Computed values

Task: estimate the GGA-PBE result for Sr2HfTiO6 in Fm-3m (remark: doubtful: it includes the strain energy of another functional's geometry).
Answer: mixing energy relative to SrTiO3 and SrHfO3 in the Pm-3m structure 4.554 meV per atom